Formula & Symmetry & Case & Functional & Result \\
\hline
In2AlPAs2 & P-3m1 & - & r²SCAN & cell parameter a 3.870 Å; lattice constant c 9.549 Å \\
Mo5Ge3 & C2/c & Zn substituting for Ge (next to 10 Mo), 1 in 12 & r²SCAN & cell parameter a 11.02 Å; unit-cell edge length b 9.843 Å; lattice constant c 4.957 Å; ⟨d$_{NN}$⟩ (dopant site, 10-fold coordination) 2.699 Å; atomic volume change ΔΩ/Ω$_0$ -0.107 % \\